Formula, Space group, System, Theory, Remark, log₁₀(N_vac/N_host) for a trapped Cl fraction of 0.5 at T = 100 °C, log₁₀(N_vac/N_host) for a trapped Cl fraction of 0.5 at T = 400 °C, log₁₀(N_vac/N_host) for a trapped Cl fraction of 0.5 at T = 800 °C
AlCV2, "P63/mmc, no. 194", Cl at a vacancy trap on the V sublattice, PBEsol on rescaled r2SCAN geometries, not checked against measurements, -54.2, -30.6, -19.7